Simulation summary

When Ti(NMe2)4 adsorbed on GaN(0001), with OH on three in four of the top Ga atoms and H2O on the rest (coverage 0.95 per nm², reacted: TiC8H25N4 (with H from the surface, on O)) is calculated with ωB97M-V//r2SCAN+rVV10 (remark: not checked against measurements; the slab has an unscreened polarization field; the surface is metastable, as it has a lower form; other products may be lower), the reactive adsorption energy from the gas (negative if exothermic) is -1.28 eV.